First-principles data

Calculations on an inhibitor layer of ethanethiol (bound by EtSH → C2H5S* + ½ H2) on bare W(110) (1.48 nm² cell) with RPBE//r²SCAN+rVV10 (remark: r2SCAN+rVV10 missed its lab check on layers' densities and losses) yield a stepwise reaction energy per added molecule for a coverage increase from 4.7 to 5.4 molecules/nm² of -0.45 eV.